gaseous Te(CF3), name: (trifluoromethyl)tellurium by binary-encounter-Bethe (BEB) theory on Hartree-Fock orbitals with an ωB97M-V threshold (remark: not checked against measurements) -> peak electron-impact total ionization cross section (TICS) 8.40 Å², electron kinetic energy at the ionisation cross-section peak (E_peak) 86 eV
OH-terminated amorphous HfO2 (6.7 OH nm⁻²), reaction O-H* + Hf(MeCp)2Me(OMe) → O-Hf(MeCp)2(OMe)* + CH4 (Hf(MeCp)2Me(OMe) = methoxo(methyl)bis(methylcyclopentadienyl)hafnium) at a full inhibitor layer of butylphosphonic acid (bound by BuPO3H2 + OH* → PC4H10O3* + H2O; 3.3 per nm²), 1.19 nm² cell by HSE06-D3(BJ)//r2SCAN+rVV10 (remark: not checked against measurements; a spectator ligand has slipped on or left its metal; one patch of a glass that a learned potential made; the separated products may be too high) -> reaction energy to the fully separated products, referenced to the separated reactants -0.15 eV
α-cristobalite SiO2(101) with 4.9 single silanols per nm², N atom (in C6H19AlN3; bonded to H, 2 C and Al; donating an H bond to O) of reacted Al(NMe2)3 (turned into C6H19AlN3 (with H from the slab, on O)), coverage 0.61 per nm² by PBEsol ΔSCF on r2SCAN+rVV10 geometries (remark: its lab check passed, but had no case like this; other products may be lower) -> N 1s core ionization energy (relative to the vacuum level of the surface with no adsorbate, calibrated using one experimental peak) 406.40 eV
gas-phase dissociative ionization e⁻ + GaH2(OMe) → GaH2 + OCH3⁺ (rearranged) + 2 e⁻ by PBE0-D3(BJ)//ωB97X-D3(BJ) (remark: not checked against measurements) -> thermochemical threshold at 0 K 11.16 eV
InAs (space group F-43m) doped with 6.6×10²⁰ cm⁻³ Si occupying 3.7% of the In sublattice, periodic array of neutral dopants, at the undoped r2SCAN+rVV10 lattice, no spin-orbit coupling by r2SCAN (remark: not checked against measurements; the sampled k-points may miss some valleys) -> EF − E_CBM of the pure host at equal electron concentration with a homogeneous compensating background charge 1.343 eV
CH3_ads → CH2_ads + H_ads on aluminum-terminated Al3Ta(110) by RPBE//rev-vdW-DF2 -> activation barrier relative to the adsorbed reactant 1.81 eV
ferroelectric o-phase (Pca21) Hf0.5Zr0.5O2 (001) layer between two grounded Pt (111) contacts, 8 cation planes thick, ordered alloy, fcc Pt strained to fit the film, abrupt single-domain model, polarization counted from cubic fluorite, polarized from bottom to top, with one O moved from the film's outermost layer into the electrode at the bottom interface, one per 53 Å², neutral cell by LDA on r2SCAN+rVV10 geometries (remark: not checked against measurements; the electrode is strained by up to 5.7%; an electrode reconstructed; an unfinished lab check has two electrodes in the wrong order) -> reaction energy for oxygen transfer from the film into the electrode 3.14 eV
amorphous 1:2:1 indium-gallium-zinc oxide, Ga atom (bonded to 4 O at 1.82 to 1.91 Å) (the lower in coupling of 2 such), defect-free, quenched sample 1 by r2SCAN (remark: such values missed their lab check; a learned potential made the glass) -> ⁷¹Ga C_Q 21.3 MHz, EFG asymmetry parameter η 0.40
tetragonal ZrO2 in P42/nmc with Ge at 6.25% of the cation sites and uncompensated O vacancies at 1.56% of the O sites, stress-free, one quasi-random Zr30Ge2O63 cell by r2SCAN+rVV10 (remark: this method missed its lab check) -> total energy relative to the ferroelectric orthorhombic phase (Pca21) -19.0 meV per formula unit
CHCHC* → CHCC* + H* on C49 TiSi2(021) (Si-terminated, a < c < b setting) by RPBE//rev-vdW-DF2 (remark: not checked against measurements) -> reaction energy E_rxn, non-interacting separate adsorbates 0.52 eV
an adatom of As on free-standing monolayer arsenene (buckled honeycomb) by HSE06 (remark: a charge is only barely stable) -> charge state with the lowest formation energy at midgap EF 0.00 e, highest thermodynamically stable charge state 1 e, minimum stable defect charge q_min -1 e
gaseous CI⁻, triplet, anion of: iodomethylidyne radical by ωB97M-V//ωB97X-D3(BJ) (remark: the singlet is spin-contaminated, so the true gap is probably about twice this) -> Eel(S = 0) − Eel(S = 1) 0.54 eV
Al2Sc in Fd-3m, interstitial Cl by RPBE (remark: not checked against measurements) -> E_f − E_f,min for Cl sites, Al-rich limit bounded by zero native defect formation energy 1.67 eV, E_f − E_f,min for Cl sites, Sc-rich limit bounded by zero native defect formation energy 1.42 eV, defect formation energy relative to the lowest-energy Cl site, with chemical potentials halfway between their extremes 0.96 eV
bare CoSi2(111), ending in a Si-Co-Si trilayer, Cl atom (bonded to Si of the surface) of reacted ClF3 (split into Cl (on Si) and 3 × F (on Si)), coverage 0.91 per nm² by PBEsol ΔSCF on r2SCAN+rVV10 geometries (remark: its lab check passed, but had no case like this; other products may be lower) -> Cl 2p3/2 BE (vs. EF, one-point calibration to experiment) 198.65 eV
(0001) face of beta-Si3N4 bearing 6.0 OH and 6.0 NH species per square nanometre, C atom (in C8H25HfN4; bonded to 3 H and N; C-N 1.48 Å; one of 2 alike) of reacted Hf(NMe2)4 (turned into C8H25HfN4 (with H from the slab, on O)), coverage 0.67 per nm² by PBEsol ΔSCF on r2SCAN+rVV10 geometries (remark: its lab check passed, but had no case like this; the surface is metastable, as it has a lower form; other products may be lower) -> C 1s core ionization energy (relative to the vacuum level of the surface with no adsorbate, calibrated using one experimental peak) 291.34 eV
gas-phase dissociative ionization e⁻ + SiF3(OtBu) → SiF2(OtBu) + F⁺ + 2 e⁻ by ωB97M-V//ωB97X-D3(BJ) (remark: not checked against measurements) -> thermochemical threshold at 0 K 24.51 eV
IGZO in P2/m, P substituting for O (PO), with its cations ordered, on the O site with 2 Ga + 2 Zn neighbours at a mean 2.03 Å, net spin 1 μB at charge +2 and 0 μB at charge +1 by HSE06 + one-dimensional multiphonon theory (remark: one charge is never the lowest (negative U); other routes probably dominate; such values missed their lab check badly, and real capture can be far faster) -> direct nonradiative multiphonon electron capture cross section at room temperature, initial charge state +2 1.4e-16 cm², direct nonradiative multiphonon electron capture cross section at T = 150 K, initial charge state +2 8.4e-17 cm², direct nonradiative multiphonon electron capture cross section at T = 450 K, initial charge state +2 2.1e-16 cm², Cn (300 K, direct multiphonon capture, defect charge q = +2 before capture) 3.4e-09 cm³/s, activation energy of the electron capture cross-section near 300 K, charge state +2 0.03 eV
crystalline SiGe (F-43m) containing 6.25 Sn_Si impurities per hundred Si sites (1.5×10²¹ cm⁻³), ordered alloy, periodic array of neutral dopants, at the undoped r2SCAN lattice by r2SCAN (remark: not checked against measurements) -> mean stress-free linear lattice strain 0.608 %, solute lattice expansion coefficient (linear strain per solute number density) 4.15 Å³, theoretical change in Eg due only to the lattice strain from the dopants 0.028 eV
clean 2×1-reconstructed Si(001) surface, band of the Ge-Si stretch of SiH2 bonded to C and Ge (one mode per cell) at the reacting site after the step SiH3CH3(g) → SiH2CH3* + H* (at neighbouring atoms of two dimers in one row (bare Ge and bare Ge)), 2.4 nm² cell by PBEsol (remark: not checked against measurements; the product may have lower forms) -> IR intensity per cell from the dynamic dipole normal to the surface 0.1 km/mol
CH3NCH2 adsorbate on W(110) by detailed balance with unit sticking on rev-vdW-DF2 (remark: this method missed its lab check on binding energies) -> base-10 logarithm of the desorption rate constant in s⁻¹ at 200 °C -11.9, base-10 logarithm of the desorption rate constant in s⁻¹ at 300 °C -6.8, base-10 logarithm of the desorption rate constant in s⁻¹ at 400 °C -3.1
monoclinic zirconium dioxide, Ca substituting for Zr (CaZr), net spin 1 μB at charge -1 and 0 μB at charge -2 by r2SCAN (remark: one charge is never the lowest (negative U); such energies were too low in their lab check) -> vertical optical emission energy, conduction band to defect, charge -1 before capture 3.00 eV
a-In2O3, In atom (bonded to 5 O and 1 H; to 6 O without the defect; 2.18 Å from the defect) at interstitial H (charge -1; as H on metal; nearest metals In at 1.8 Å, In at 2.0 Å, In at 2.2 Å, In at 3.0 Å and In at 3.4 Å) by r2SCAN (remark: not checked against measurements; a learned potential made the glass; usually not the lowest form at this charge; includes a lasting rearrangement of the glass; without the cell's charged background, about 0.2 eV higher per unit of positive charge; with the core hole its sign may differ) -> In 1s binding energy shift in the initial-state approximation, relative to the In mean in the pristine film -0.06 eV, initial-state In 1s core-level binding energy shift relative to the same atom in the defect-free structure 0.06 eV
amorphous oxide of In and Zn in the atomic ratio 1:1, In atom (bonded to 6 O; 3.73 Å from the defect) at an O vacancy holding one H (charge -1; as H on metal; the missing O was bonded to 2 In and 1 Zn; nearest metals In at 1.6 Å, In at 1.8 Å, Zn at 2.3 Å, In at 3.2 Å and In at 3.3 Å) by r2SCAN (remark: such values missed their lab check, which had only other elements; a learned potential made the glass; the structure isn't a minimum in HSE06; it may ionize in a larger cell; metals trap two of the electrons, and in HSE06 such forms are almost never as stable as charge +1) -> ¹¹⁵In NMR quadrupolar coupling parameter C_Q 237 MHz, EFG asymmetry parameter η 0.53
first transition state in the aqueous cleavage of the Si-O bond of Si(OH)2-O in the ring Si(OH)2O(SiH2O)2 (a cluster model of strained SiO2) by HF, 3 further explicit waters, etchant at 1 mol/L, associative path; at this point: Si-F forms and 2 H transfers by ωB97M-V/SMD//B3LYP-D4 -> Wiberg bond index (WBI) for the Si-O bond to the departing group 0.63, IAO charge on the central Si atom 1.90 e, IAO charge q(O) of the leaving atom -1.03 e, Wiberg bond order of the Si–F bond being formed 0.24